Computed values

Q: What does DFT (LDA) give for a two-dimensional crystal of PtS₂Se₂Sn [Pm] (3-layer slab) (remark: doubtful)?
A: The conduction band minimum below the vacuum level is 5.63 eV.

Q: What does WC give for the zincblende aluminum arsenide(110) surface [F4̄3m] (thickness t = 12.0 Å)?
A: The conduction band minimum below the vacuum level is 4.34 eV.
In experiments on AlAs (F-43m), the electron affinity is 3.5 eV (approximate value).

Q: What does PBEsol+D3(BJ) give for a two-dimensional crystal of Bi₂S₃Sb₂Te₃ [Cm] (layer number N = 1)?
A: The conduction band minimum below the vacuum level is 4.60 eV.

Task: estimate the HSE03 result for a Bi_Sn center in a sheet of SnSe₂ (tin diselenide) (8.33% Bi substitution).
Answer: conduction band minimum below the vacuum level 6.25 eV

Task: estimate the DFT-PBEsol result for the delafossite silver aluminate(112̄0) surface [R3̄m] (thickness t = 7.3 Å).
Answer: conduction band minimum below the vacuum level 4.08 eV

Task: estimate the DFT (LDA) result for the (10-10) surface of wurtzite CdTe [P63mc] (3.9 Å film).
Answer: conduction band minimum below the vacuum level 3.75 eV
Experiment gives CdTe (cubic, F-43m) an electron affinity of 4.28 eV.

Q: What does LAK give for a sheet of GeSb2Te4 [R3m] (1 layer) (remark: doubtful)?
A: The conduction band minimum below the vacuum level is 4.02 eV.

Q: What does PBE0@PBE give for a (100) slab of byströmite (magnesium antimonate) (thickness t = 7.1 Å)?
A: The conduction band minimum below the vacuum level is 5.64 eV.

Task: estimate the LAK result for a (001)-oriented slab of SrTe (strontium telluride) (approximately 13 Å thick, with Sn on the outermost Sr sites).
Answer: conduction band minimum below the vacuum level 3.82 eV

Task: estimate the AM05 result for a Ru_Mo center in a sheet of MoO₄W (site fraction 1/6).
Answer: conduction band minimum below the vacuum level 5.83 eV

Q: What does DFT-PBEsol give for the AlCu₃In₂O₆(010) surface [C2/m] (thickness t = 9.5 Å)?
A: The conduction band minimum below the vacuum level is 3.85 eV.

Task: estimate the DFT-PBEsol result for a (101) slab of Bi₂O₂Se (bismuth oxyselenide) [I4/mmm] (thickness t = 11.1 Å).
Answer: conduction band minimum below the vacuum level 3.30 eV

Task: estimate the DFT-PBEsol result for the InN₃Sc₂(110) surface [I4/mmm] (thickness t = 4.5 Å).
Answer: conduction band minimum below the vacuum level 3.02 eV

Task: estimate the revPBE result for the HInO₂(100) surface [Pmn2₁] (thickness t = 6.6 Å).
Answer: conduction band minimum below the vacuum level 4.62 eV

Q: What does DFT (LDA) give for the CdNaSb(010) surface [Pnma] (thickness t = 9.4 Å)?
A: The conduction band minimum below the vacuum level is 3.75 eV.

Q: What does HSEsol give for the Cd₅S₂Se₂Te(100) surface [I4̄m2] (thickness t = 6.5 Å)?
A: The conduction band minimum below the vacuum level is 3.89 eV.

Q: What does PBE+D4 give for the AgAl₂CuO₄(112̄0) surface [P6̄m2] (thickness t = 5.8 Å)?
A: The conduction band minimum below the vacuum level is 3.67 eV.

Q: What does DFT-PBEsol give for a neutral Ge vacancy (site 2 of 2) in a sheet of GeAsSe (24-atom cell)?
A: The conduction band minimum below the vacuum level is 4.43 eV.

Q: What does DFT (r2SCAN) give for a sheet of InCr2FeO4Cl4 (remark: not the ground state; doubtful)?
A: The conduction band minimum below the vacuum level is 5.78 eV.

Task: estimate the hybrid DFT (HSE06) result for a neutral Mo_Se center in a sheet of MoSSe (cell size N_atoms = 36) (remark: doubtful).
Answer: conduction band minimum below the vacuum level 4.71 eV

Task: estimate the WC result for the (11-20) surface of SnCdTe2 [R-3m] (4.4 Å film).
Answer: conduction band minimum below the vacuum level 4.03 eV

Task: estimate the DFT-PBEsol result for the (001) surface of HfTiO4 [P2/c] (10.2 Å film).
Answer: conduction band minimum below the vacuum level 4.06 eV

Q: What does PBEsol+D3 give for the Mg₅Se₂Te₃(100) surface [C2/m] (thickness t = 13.7 Å)?
A: The conduction band minimum below the vacuum level is 3.99 eV.

Task: estimate the DFT-PBE result for the ClCsIRb(112̄0) surface [R3m] (thickness t = 5.1 Å).
Answer: conduction band minimum below the vacuum level 1.57 eV